Q: What does optB88-vdW give for Pb₃Ge₃S₂Se₂Te₂ (Cm)?
A: The calculated smallest direct gap is 0.923 eV.